Calculated properties

compound; symmetry; method; calculated largest energy gap near the Fermi level [eV]; calculated energy separation between the highest filled and lowest empty states [eV]
MgZn2S3; P63mc; HSE06 hybrid DFT; 3.619; 3.619